First-principles data

We ran transition-state theory on HSE06-D3(BJ)//r²SCAN+rVV10 on the reaction O-Hf(OEt)3* → O-HfH(OEt)2* + MeCH=O (β-hydride elimination; following O-H* + Hf(OEt)4 → O-Hf(OEt)3* + EtOH; the grafted Hf is bonded to one O and one OH of the surface) on low-cristobalite SiO2(101) with 4.9 single silanol groups per square nanometre (1.63 nm² supercell) (remark: not checked against measurements; the products lie above the transition state; the saddle may be that of another motion) and found that its log k (base 10, s⁻¹), 100 °C is -13.9, its log k (base 10, s⁻¹), 200 °C is -8.3, its log k (base 10, s⁻¹), 300 °C is -4.6 and its log k (base 10, s⁻¹), 400 °C is -2.0. When a surface O atom (bonded to H and Ga, and to Mo of the adsorbate; 0.4 Å below the adsorbate-free surface's top heavy atom) beside the adsorbed product of the step O-H* + MoO2Cl2 → O-MoO2Cl* + HCl on amorphous InGaZnO4 with 6.9 OH per nm² (coverage 0.86 per nm²) is calculated with r²SCAN+rVV10 (remark: one small patch, and a learned potential made the glass; the surface is metastable, as it has a lower form; the product may have lower forms), the oxygen–hydrogen bond length is 0.96 angstrom, the oxygen–gallium bond length is 1.85 angstrom and the substrate–adsorbate bond distance d(O–Mo) is 2.39 angstrom.